Computed values

We ran r2SCAN on Al2BP3 (P3m1) (at 6 GPa) and found that its change in cell volume is -5.243 %.